With GGA-PBEsol, we obtain for randomly placed Ru atoms on Cu sites in CuAl2 (space group I4/mcm) (6.2 per 100 lattice sites, or 19% of the Cu sites) a smallest nearest-neighbour separation between ruthenium atoms of 2.52 Å, a d_min(Ru–Cu) of 2.45 Å, a d_min(Ru–Al) of 2.48 Å, a smallest nearest-neighbour separation between copper atoms of 2.30 Å, a d_min(Cu–Al) of 2.50 Å and a smallest nearest-neighbour separation between aluminum atoms of 2.68 Å.